amorphous HfO2 film surface with an areal OH density of 6.7/nm², reaction Hf(NO3)4 → Hf(NO3)3* + NO3* at a full inhibitor layer of (dimethylamino)trimethylsilane (bound by SiMe3(NMe2) + H* → SiC3H9* + C2H7N; 2.5 per nm²), 1.19 nm² surface unit cell | optB88-vdW//r2SCAN+rVV10 (remark: not checked against measurements; one patch of a glass that a learned potential made; the top may be a constrained point on the way into the layer; the top of the way in, as none of the reaction's own was located) | TS energy relative to separated reactants: -0.26 eV | transition-state energy difference between the inhibited and uninhibited surfaces (inhibited − uninhibited, each at its best site): 1.85 eV